Computed values

Sc5PtNi4 in P4/mmm, (110) surface, d_slab = 8.9 Å by HISS (remark: doubtful: it includes the strain energy of another functional's geometry) => surface energy 1.35 J/m2
Rh2PtIn in I4/mmm, (100) surface, d_slab = 8.0 Å by MS-B86bl (remark: doubtful: it includes the strain energy of another functional's geometry) => surface energy 1.72 J/m2
TiTaC in P3m1, (11-20) surface, 7.6 Å film by PET-OMat-S (machine-learned potential) => surface energy 2.84 J/m2
Na3TaS4 in I-42m, (100) surface, d_slab = 6.2 Å by SevenNet-0 (machine-learned potential) => surface energy 0.20 J/m2
Cs4BeP2 in R-3m, (11-20) surface, d_slab = 6.0 Å by r2SCAN+SOC (remark: doubtful: it includes the strain energy of another functional's geometry) => surface energy 0.18 J/m2
TiV2N in P4/nmm, (100) surface, d_slab = 9.0 Å by PBEsol => surface energy 2.95 J/m2
Sr3SSe2 in P-3m1, (11-20) surface, d_slab = 10.8 Å by WC (remark: doubtful: it includes the strain energy of another functional's geometry) => surface energy 0.81 J/m2
Mg4AgIn5 in P4/mmm, (110) surface, d_slab = 4.5 Å by PET-MAD-S 1.6 (machine-learned potential) => surface energy 0.64 J/m2
CoGeTe in Pbca, (001) surface, d_slab = 16.5 Å by r2SCAN+rVV10 => surface energy 1.01 J/m2
Y2ZnAl in P4/mmm, (110) surface, 5.0 Å film by HSE06 (remark: doubtful: it includes the strain energy of another functional's geometry) => surface energy 1.20 J/m2
CoNiCu2 in R-3m, (11-20) surface, d_slab = 7.4 Å by TM (remark: doubtful: it includes the strain energy of another functional's geometry) => surface energy 2.68 J/m2
FeCoPtNi in R3m, (11-20) surface, d_slab = 3.9 Å by EAM (force field) => surface energy 2.46 J/m2
PtB in I4/mmm, (100) surface, d_slab = 5.7 Å by r2SCAN => surface energy 2.09 J/m2
ordered Mg0.4Cd0.2Zn0.4Se in R3m, (11-20) surface, d_slab = 8.2 Å by r2SCAN => surface energy 0.42 J/m2
CaNiSi2 in P63/mmc, (11-20) surface, d_slab = 9.6 Å by r2SCAN => surface energy 1.16 J/m2
YNiAu in P21/c, (001) surface, d_slab = 6.8 Å by MACE-MPA-0 (machine-learned potential) => surface energy 1.23 J/m2
TiGa2 in I41/amd, (001) surface, d_slab = 6.0 Å by r2SCAN => surface energy 1.38 J/m2
WCr3 in Fm-3m, (110) surface, d_slab = 8.2 Å by PBEsol => surface energy 3.49 J/m2
ScTaO4 in Pmn21, (100) surface, d_slab = 7.8 Å by HISS+SOC (remark: doubtful: it includes the strain energy of another functional's geometry) => surface energy 0.63 J/m2
Mg6Pd5Sn in Immm, (010) surface, d_slab = 10.0 Å by HSE06 (remark: doubtful: it includes the strain energy of another functional's geometry) => surface energy 1.10 J/m2
PdAuAgIn in I-4m2, (100) surface, d_slab = 8.3 Å by PBEsol => surface energy 1.15 J/m2
TiTe in Pnma, (100) surface, d_slab = 10.1 Å by PET-MAD-S 1.6 (machine-learned potential) => surface energy 1.39 J/m2
Cu2HfS2Se in C2/m, (001) surface, d_slab = 6.6 Å by SevenNet-0 (machine-learned potential) => surface energy 0.31 J/m2
Ni6Ga8Al in R-3, (10-11) surface, d_slab = 11.1 Å by HISS (remark: doubtful: it includes the strain energy of another functional's geometry) => surface energy 1.86 J/m2
La2CoSi in R3m, (11-20) surface, d_slab = 10.1 Å by HISS (remark: doubtful: it includes the strain energy of another functional's geometry) => surface energy 0.93 J/m2
AuCu3 in I4/mmm, (100) surface, d_slab = 3.7 Å by EAM (force field) => surface energy 1.50 J/m2
NiAgF2 in R-3m, (11-20) surface, 8.7 Å film by AM05 (remark: doubtful: it includes the strain energy of another functional's geometry) => surface energy 0.62 J/m2
AgMnO2 in C2/m, (100) surface, d_slab = 10.7 Å by r2SCAN (remark: not the ground state) => surface energy 0.42 J/m2
YCuP in I41md, (110) surface, 6.9 Å film by WC (remark: doubtful: it includes the strain energy of another functional's geometry) => surface energy 1.48 J/m2
W3Si4 in I4/mmm, (100) surface, d_slab = 6.3 Å by r2SCAN => surface energy 3.07 J/m2
CrB-type NbB, (100) surface, d_slab = 8.2 Å by optB88-vdW (remark: doubtful: it includes the strain energy of another functional's geometry) => surface energy 3.92 J/m2
CaHgSn in P63mc, (10-10) surface, d_slab = 12.5 Å by r2SCAN+SOC (remark: doubtful: it includes the strain energy of another functional's geometry) => surface energy 1.00 J/m2